Hf3TiO8 in P-1 | r2SCAN meta-GGA | density 8.84 g/cm³ | energy above competing phases 27 meV/atom | cohesive energy 7.53 eV/atom
VLi6O5Cl in F-43m, no. 216 | r2SCAN meta-GGA | density 2.34 g/cm³ | energy above competing phases 26 meV/atom | cohesive energy 4.60 eV/atom
ZnCu4AgO8 in I-4m2, no. 119 | r2SCAN meta-GGA | density 6.24 g/cm³ | energy above competing phases 74 meV/atom | cohesive energy 3.70 eV/atom | states at Fermi level 0.10 per eV per atom
SnLiN in P63mc, no. 186 | r2SCAN+rVV10 | density 5.17 g/cm³ | energy above competing phases 60 meV/atom | cohesive energy 3.60 eV/atom
Sn3Zn2CdN6 in I-42d, no. 122 | r2SCAN+rVV10 | density 6.73 g/cm³ | cohesive energy 3.71 eV/atom
VO[BO2(OH)2] in P-1 | r2SCAN+U+rVV10 | density 2.62 g/cm³ | energy above competing phases 63 meV/atom
ReHf2 in Cmcm, no. 63 | r2SCAN meta-GGA | density 15.72 g/cm³ | energy above competing phases -2 meV/atom | cohesive energy 7.02 eV/atom | states at Fermi level 0.63 per eV per atom
Ti2Th2La2KCsO12 in Pmma, no. 51 | r2SCAN meta-GGA | density 6.35 g/cm³ | cohesive energy 6.72 eV/atom
Tl2Cu2Nb3 in P2/m, no. 10 | r2SCAN meta-GGA | density 9.82 g/cm³ | energy above competing phases 98 meV/atom | cohesive energy 4.38 eV/atom | states at Fermi level 0.70 per eV per atom
WTa7Si16 in I4/mmm, no. 139 | r2SCAN meta-GGA | density 9.15 g/cm³ | energy above competing phases 66 meV/atom | states at Fermi level 0.23 per eV per atom
Bi2Hf2N in R-3m, no. 166 | vdW-DF-cx | density 12.49 g/cm³ | energy above competing phases 89 meV/atom | states at Fermi level 0.37 per eV per atom
Zn2SiO4 in R-3, no. 148 | r2SCAN meta-GGA | density 4.25 g/cm³ | energy above competing phases -33 meV/atom | cohesive energy 4.95 eV/atom; vs lab value: density = 4 g/cm³ (willemite, specific gravity)
SnLi2Se3 in Cmc21, no. 36 | r2SCAN+rVV10 | density 3.98 g/cm³ | energy above competing phases 24 meV/atom | cohesive energy 3.39 eV/atom; vs lab value: SnLi2Se3 (monoclinic): density = 4.078 g/cm³ (single crystal, calculated from X-ray cell)
Al2MnNiBe2O8 in P21/m, no. 11 | r2SCAN+U | density 4.36 g/cm³ | energy above competing phases 24 meV/atom
BiY2TlO7 in C2221, no. 20 | r2SCAN meta-GGA | density 7.54 g/cm³ | energy above competing phases 43 meV/atom | cohesive energy 5.19 eV/atom
W3Ge in P4/nmm, no. 129, NSP calculation | r2SCAN meta-GGA | density 16.67 g/cm³ | cohesive energy 6.89 eV/atom | states at Fermi level 0.20 per eV per atom